DFT results

PBEsol run on Zr2CuAl2 intermetallic (space group P4/mbm) (remark: doubtful: the cell is unstable against strain in DFT) finished: elastic stiffness coefficient c11 = -19.88 GPa, elastic stiffness coefficient c12 = 289.0 GPa, elastic stiffness coefficient c13 = 81.55 GPa, elastic stiffness coefficient c33 = 185.9 GPa, elastic stiffness coefficient c44 = 106.0 GPa
MACE-MPA-0 (machine-learned potential) run on Ag2AlSn intermetallic (space group P4/mmm) finished: elastic stiffness coefficient c11 = 68.85 GPa, elastic stiffness coefficient c12 = 49.99 GPa, elastic stiffness coefficient c13 = 48.18 GPa, elastic stiffness coefficient c33 = 78.33 GPa, elastic stiffness coefficient c44 = -3.12 GPa
MACE-MPA-0 (machine-learned potential) run on TiTaMg2 intermetallic (space group P4/mmm) finished: elastic stiffness coefficient c11 = 160.2 GPa, elastic stiffness coefficient c12 = 39.28 GPa, elastic stiffness coefficient c13 = 54.33 GPa, elastic stiffness coefficient c33 = 116.8 GPa, elastic stiffness coefficient c44 = 60.34 GPa
PBEsol run on Ti2TaZn (space group P4/mmm) (remark: doubtful: the cell is unstable against strain in DFT) finished: elastic stiffness coefficient c11 = 137.5 GPa, elastic stiffness coefficient c12 = 166.4 GPa, elastic stiffness coefficient c13 = 108.3 GPa, elastic stiffness coefficient c33 = 152.9 GPa, elastic stiffness coefficient c44 = 69.58 GPa
PET-OMAD-S (machine-learned potential) run on lanthanum platinum iridium phosphide (LaPtIrP2) (space group I-4m2) (remark: doubtful: it relaxed to a cell whose proportions differ from the given one's by over 8%) finished: elastic stiffness coefficient c11 = 125.3 GPa, elastic stiffness coefficient c12 = 198.2 GPa, elastic stiffness coefficient c13 = 124.9 GPa, elastic stiffness coefficient c33 = 217.1 GPa, elastic stiffness coefficient c44 = 51.51 GPa
PBEsol run on MgScIrPb (space group F-43m) finished: elastic stiffness coefficient c11 = 104.1 GPa, elastic stiffness coefficient c12 = 114.8 GPa, elastic stiffness coefficient c44 = 53.88 GPa
PET-OMat-S (machine-learned potential) run on Mo2RuCu (space group Fm-3m) (remark: doubtful: the cell is unstable against strain in DFT) finished: elastic stiffness coefficient c11 = 123.8 GPa, elastic stiffness coefficient c12 = 267.8 GPa, elastic stiffness coefficient c44 = 44.99 GPa
PBEsol run on sodium copper vanadium selenide (NaCu2VSe4) (space group P-42m) finished: elastic stiffness coefficient c11 = 59.72 GPa, elastic stiffness coefficient c12 = 12.82 GPa, elastic stiffness coefficient c13 = 7.00 GPa, elastic stiffness coefficient c33 = 31.86 GPa, elastic stiffness coefficient c44 = -1.07 GPa
PET-MAD-S 1.6 (machine-learned potential) run on Sr2GeTe2F2 (space group P-4m2) (remark: doubtful: the cell is unstable against strain in DFT) finished: elastic stiffness coefficient c11 = 78.51 GPa, elastic stiffness coefficient c12 = 24.21 GPa, elastic stiffness coefficient c13 = 34.30 GPa, elastic stiffness coefficient c33 = 64.06 GPa, elastic stiffness coefficient c44 = -59.14 GPa
PET-OMAD-S (machine-learned potential) run on ZrTaHf2 intermetallic (space group Fm-3m) finished: elastic stiffness coefficient c11 = 89.20 GPa, elastic stiffness coefficient c12 = 112.2 GPa, elastic stiffness coefficient c44 = 29.90 GPa
EAM (force field) run on WTa2Pt intermetallic (space group P4/mmm), at the lattice parameters of WMo2Pt finished: elastic stiffness coefficient c11 = 126.7 GPa, elastic stiffness coefficient c12 = 161.5 GPa, elastic stiffness coefficient c13 = 167.5 GPa, elastic stiffness coefficient c33 = 91.54 GPa, elastic stiffness coefficient c44 = 72.17 GPa
LDA run on rubidium zinc antimonide (RbZnSb) (space group F-43m) (remark: doubtful: the cell is unstable against strain in DFT) finished: elastic stiffness coefficient c11 = 82.70 GPa, elastic stiffness coefficient c12 = 10.03 GPa, elastic stiffness coefficient c44 = -5.71 GPa
PET-OMAD-S (machine-learned potential) run on CuGaC4P4 (space group P-43m) finished: elastic stiffness coefficient c11 = 34.75 GPa, elastic stiffness coefficient c12 = 31.31 GPa, elastic stiffness coefficient c44 = -0.77 GPa, highest Gamma-point phonon wavenumber of the calculated cell = 1413 1/cm
PET-OMat-S (machine-learned potential) run on Rb2PbCl6 (space group P-3m1) finished: elastic stiffness coefficient c11 = 20.79 GPa, elastic stiffness coefficient c12 = 7.20 GPa, elastic stiffness coefficient c13 = 1.04 GPa, elastic stiffness coefficient c33 = 6.11 GPa, elastic stiffness coefficient c44 = -0.84 GPa
MACE-MPA-0+D3(BJ) (machine-learned potential) run on ordered MgS0.8Te0.2 (space group R3m) finished: elastic stiffness coefficient c11 = 70.80 GPa, elastic stiffness coefficient c12 = 41.70 GPa, elastic stiffness coefficient c13 = 37.26 GPa, elastic stiffness coefficient c33 = 85.40 GPa, elastic stiffness coefficient c44 = -8.16 GPa
LDA run on In2B2P3As (space group R3m) (remark: doubtful: the cell is unstable against strain in DFT) finished: elastic stiffness coefficient c11 = 104.5 GPa, elastic stiffness coefficient c12 = 42.84 GPa, elastic stiffness coefficient c13 = 77.89 GPa, elastic stiffness coefficient c33 = 185.1 GPa, elastic stiffness coefficient c44 = -2.49 GPa
SevenNet-0 (machine-learned potential) run on Na2SeI4 (space group I4/mmm) finished: elastic stiffness coefficient c11 = 30.23 GPa, elastic stiffness coefficient c12 = 9.32 GPa, elastic stiffness coefficient c13 = 3.63 GPa, elastic stiffness coefficient c33 = 23.29 GPa, elastic stiffness coefficient c44 = -0.60 GPa
PET-OMAD-S+D3(BJ) (machine-learned potential) run on NaLi2BN2 (space group I4/mmm) (remark: doubtful: the cell is unstable against strain in DFT) finished: elastic stiffness coefficient c11 = 105.4 GPa, elastic stiffness coefficient c12 = 37.25 GPa, elastic stiffness coefficient c13 = 56.35 GPa, elastic stiffness coefficient c33 = 109.7 GPa, elastic stiffness coefficient c44 = -22.13 GPa
MACE-MPA-0 (machine-learned potential) run on LuScCu2O2S2 (space group P4mm) finished: elastic stiffness coefficient c11 = 163.3 GPa, elastic stiffness coefficient c12 = 44.92 GPa, elastic stiffness coefficient c13 = 44.31 GPa, elastic stiffness coefficient c33 = 94.34 GPa, elastic stiffness coefficient c44 = -35.48 GPa
SevenNet-0 (machine-learned potential) run on Ta2AgAl5 (space group P4/mmm) finished: elastic stiffness coefficient c11 = 130.8 GPa, elastic stiffness coefficient c12 = 146.9 GPa, elastic stiffness coefficient c13 = 88.94 GPa, elastic stiffness coefficient c33 = 180.5 GPa, elastic stiffness coefficient c44 = 27.44 GPa
HSE06 run on silver gallium germanide (AgGa2Ge) (space group P4/mmm) finished: elastic stiffness coefficient c11 = 62.78 GPa, elastic stiffness coefficient c12 = 77.25 GPa, elastic stiffness coefficient c13 = 65.90 GPa, elastic stiffness coefficient c33 = 77.07 GPa, elastic stiffness coefficient c44 = 4.70 GPa
PBEsol run on LaCuOTe (space group P4/nmm) (remark: doubtful: the cell is unstable against strain in DFT) finished: elastic stiffness coefficient c11 = 157.7 GPa, elastic stiffness coefficient c12 = 47.74 GPa, elastic stiffness coefficient c13 = 54.87 GPa, elastic stiffness coefficient c33 = 83.52 GPa, elastic stiffness coefficient c44 = -71.76 GPa
r²SCAN run on Ag4RhCu intermetallic (space group I422) (remark: doubtful: the cell is unstable against strain in DFT) finished: elastic stiffness coefficient c11 = 119.2 GPa, elastic stiffness coefficient c12 = 133.5 GPa, elastic stiffness coefficient c13 = 86.66 GPa, elastic stiffness coefficient c33 = 172.8 GPa, elastic stiffness coefficient c44 = 12.92 GPa
SevenNet-0 (machine-learned potential) run on InGeGaTe3 (space group P3m1) finished: elastic stiffness coefficient c11 = 55.14 GPa, elastic stiffness coefficient c12 = 22.28 GPa, elastic stiffness coefficient c13 = 17.52 GPa, elastic stiffness coefficient c33 = 26.39 GPa, elastic stiffness coefficient c44 = -1.12 GPa
PET-MAD-S 1.6 (machine-learned potential) run on indium gallium scandium phosphide (InGa5ScP7) (space group R3m) (remark: doubtful: the cell is unstable against strain in DFT) finished: elastic stiffness coefficient c11 = 125.7 GPa, elastic stiffness coefficient c12 = 50.91 GPa, elastic stiffness coefficient c13 = 39.17 GPa, elastic stiffness coefficient c33 = 154.8 GPa, elastic stiffness coefficient c44 = -14.76 GPa
SevenNet-0 (machine-learned potential) run on scandium zirconium oxide (Sc2ZrO) (space group P63/mmc) (remark: doubtful: it relaxed to a cell whose proportions differ from the given one's by over 8%) finished: elastic stiffness coefficient c11 = 49.86 GPa, elastic stiffness coefficient c12 = 361.9 GPa, elastic stiffness coefficient c13 = 86.20 GPa, elastic stiffness coefficient c33 = 150.6 GPa, elastic stiffness coefficient c44 = 17.82 GPa
PET-OMat-S (machine-learned potential) run on Cs3TaSeTe3 (space group R3m) finished: elastic stiffness coefficient c11 = 13.11 GPa, elastic stiffness coefficient c12 = 6.80 GPa, elastic stiffness coefficient c13 = 7.33 GPa, elastic stiffness coefficient c33 = 17.13 GPa, elastic stiffness coefficient c44 = 4.59 GPa
PBEsol run on Ag3H2F (space group I4/mmm) (remark: doubtful: the cell is unstable against strain in DFT) finished: elastic stiffness coefficient c11 = 57.57 GPa, elastic stiffness coefficient c12 = 56.18 GPa, elastic stiffness coefficient c13 = 69.54 GPa, elastic stiffness coefficient c33 = 218.6 GPa, elastic stiffness coefficient c44 = -8.03 GPa
PET-OMat-S (machine-learned potential) run on beryllium zinc lead telluride (BeZn2PbTe4) (space group P-42m) (remark: doubtful: the cell is unstable against strain in DFT) finished: elastic stiffness coefficient c11 = 52.70 GPa, elastic stiffness coefficient c12 = 32.85 GPa, elastic stiffness coefficient c13 = 30.79 GPa, elastic stiffness coefficient c33 = 42.81 GPa, elastic stiffness coefficient c44 = 6.58 GPa
PBEsol run on BaGa2Sn3 intermetallic (space group P6/mmm) finished: elastic stiffness coefficient c11 = 48.54 GPa, elastic stiffness coefficient c12 = 37.45 GPa, elastic stiffness coefficient c13 = 43.31 GPa, elastic stiffness coefficient c33 = 52.81 GPa, elastic stiffness coefficient c44 = -2.46 GPa, direction-averaged ωp = 6.238 eV
SevenNet-l3i5 (machine-learned potential) run on ordered ZnIn0.5Ga0.5 (space group P4/mmm) finished: elastic stiffness coefficient c11 = 40.63 GPa, elastic stiffness coefficient c12 = 54.95 GPa, elastic stiffness coefficient c13 = 41.73 GPa, elastic stiffness coefficient c33 = 59.07 GPa, elastic stiffness coefficient c44 = -10.94 GPa
MACE-MPA-0+D3(BJ) (machine-learned potential) run on calcium manganese oxide (CaMn2O8) (space group P-3m1) finished: elastic stiffness coefficient c11 = 51.49 GPa, elastic stiffness coefficient c12 = 20.44 GPa, elastic stiffness coefficient c13 = 9.88 GPa, elastic stiffness coefficient c33 = 33.23 GPa, elastic stiffness coefficient c44 = -1.81 GPa